Computed values

Q: What does r2SCAN give for Ca3Zn3Te2O12 [Ia-3d]?
A: The shear modulus is 62.1 GPa, the Young's modulus is 159 GPa, the Poisson ratio is 0.28, the density is 5.10 g/cm³, the hydrostatic bulk modulus is 120 GPa and the universal anisotropy index is 0.00.

Task: estimate the r²SCAN+rVV10 result for tetragonal La5GeBi4 [I4/m, no. 87].
Answer: shear modulus 24.3 GPa, Young's modulus 63.4 GPa, Poisson ratio 0.30, density 7.58 g/cm³, hydrostatic bulk modulus 53.8 GPa and universal anisotropy index 2.7

Q: What does r2SCAN give for rhombohedral LaCu9Ag2 [R-3m, no. 166]?
A: The shear modulus is 43.9 GPa, the Young's modulus is 117 GPa, the Poisson ratio is 0.34, the density is 8.90 g/cm³, the hydrostatic bulk modulus is 119 GPa and the universal anisotropy index is 0.08.

Q: What does r2SCAN give for Ca3AuN [Pm-3m]?
A: The shear modulus is 31.7 GPa, the Young's modulus is 80.8 GPa, the Poisson ratio is 0.27, the density is 4.96 g/cm³, the hydrostatic bulk modulus is 59.8 GPa and the universal anisotropy index is 0.38.

Q: What does r2SCAN give for cubic Sr2YAsO6 [Fm-3m, no. 225]?
A: The shear modulus is 84.7 GPa, the Young's modulus is 216 GPa, the Poisson ratio is 0.27, the density is 5.56 g/cm³, the hydrostatic bulk modulus is 159 GPa and the universal anisotropy index is 0.32.

Task: estimate the r2SCAN result for tetragonal CaPd2GeSi [I4mm, no. 107].
Answer: shear modulus 39.7 GPa, Young's modulus 106 GPa, Poisson ratio 0.33, density 6.52 g/cm³, hydrostatic bulk modulus 105 GPa and universal anisotropy index 0.33

Q: What does r²SCAN+rVV10 give for orthorhombic Sr2CaS3 [Immm, no. 71]?
A: The shear modulus is 38.1 GPa, the Young's modulus is 93.4 GPa, the Poisson ratio is 0.23, the density is 3.34 g/cm³, the hydrostatic bulk modulus is 56.8 GPa and the universal anisotropy index is 0.48.

Task: estimate the r2SCAN result for tetragonal Ti2Pd3Zn [P4mm, no. 99].
Answer: shear modulus 45.1 GPa, Young's modulus 124 GPa, Poisson ratio 0.38, density 8.82 g/cm³, hydrostatic bulk modulus 166 GPa and universal anisotropy index 8.2